We ran vdW-DF on LiCaAlF6 in P-31m and found that its relative energy vs. P3̄1c ordering is 324.3 meV/atom.